Simulation summary

We ran r2SCAN+rVV10 on a Cl atom (bonded to Si; one of 2 alike) of intact adsorbed SiMeCl3 on Ru(0001) with one hcp-bound O atom per four top-layer Ru atoms (2×2 periodicity) (coverage 0.99 per nm²) (remark: at best metastable, as a reacted form is lower) and found that its length of the Cl–Si bond is 2.04 angstrom and its vertical distance above the highest heavy atom of the adsorbate-free surface is 4.6 angstrom.